crystal; symmetry; functional; result
Ho₂TbLi₃Se₆; C2/m, no. 12; r²SCAN; heat of formation -1.96 eV/atom
lithium barium phosphate; P6₃, no. 173; r²SCAN; theoretical Eg^dir 5.49 eV
AgRb₂CsS₂; Pnnm, no. 58; r2SCAN+rVV10; me* 0.50 m_e
Ta₂Se₂S; P2₁/m, no. 11; r²SCAN; "EFG Vzz (S) 2.24 ×10²¹ V/m²; EFG asymmetry parameter η at the S site 0.78; size of the S NMR quadrupolar coupling CQ 3.76 MHz; highest pure quadrupole resonance frequency of sulfur 2.06 MHz"